Simulation summary

TiB2 (space group P6/mmm), Ca on Ti's site / r²SCAN / q_Bader(Ca): 1.13 e / magnetic moment on the Ca atom: 0 Bohr magnetons / relaxation volume: 7.9 Å3 / d_min(Ca-B): 2.43 angstrom / d_min(Ca-Ti): 3.03 angstrom
Ni2Si (space group #62), calcium-for-nickel substitution (CaNi), most favorable crystallographically distinct site / r²SCAN / q_Bader(Ca): 1.16 e / magnetic moment on the Ca atom: 0 Bohr magnetons / relaxation volume: 16.4 Å3 / d_min(Ca-Si): 2.63 angstrom / d_min(Ca-Ni): 2.64 angstrom
W (space group #223), calcium diffusion via vacancies, W-site substitutional–vacancy pair, vacancy also on the W site / r²SCAN / q_Bader(Ca) at the transition state: 1.09 e / transition-state calcium magnetic moment: 0 Bohr magnetons / transition-state relaxation volume: 0.6 Å3 / closest Ca-W contact in the saddle-point configuration: 2.55 angstrom
Nb2N (space group P-31m), Ca on Nb's site / r²SCAN / q_Bader(Ca): 1.19 e / magnetic moment on the Ca atom: 0 Bohr magnetons / relaxation volume: 5.3 Å3 / d_min(Ca-N): 2.27 angstrom